First-principles data

formula & symmetry & system & functional & remark & volume [Å³ per atom] \\
\hline
Fe7Co4Ni3 & P4/mmm & at 16 GPa & GGA-PBEsol & - & 10 \\
KMnSe2 & R3m & - & GGA-PBE & not the ground state & 25 \\
BiSbSeTe2 & Cm & -1.6% uniaxial strain along [100] & r²SCAN+D3(BJ) & - & 32 \\
PtNiGeSi & P21/m & +3% uniaxial strain along [010] & PET-MAD-S 1.6 (machine-learned potential) & - & 14 \\